DFT-PBEsol gives SnSiGeC (space group No. 160) (remark: doubtful: it includes the strain energy of another functional's geometry) an energy of mixing from SnSiGe2 and SnSiC2 in the R3m structure of 136.0 meV/atom.